Compound; Symmetry; Method; ΔE_rxn for release of solid I at the RPA level [eV per I atom]
PbI2Cl2; C2/c; the RPA on a reaction (on r2SCAN's orbitals); -0.85